Compound  Space group  Method  Calculated least direct gap [eV]
Li4P2Se6  P-31m  DFT-HSE06  2.39
tetragonal K₃NpF₈  #139  DFT-r2SCAN  0.91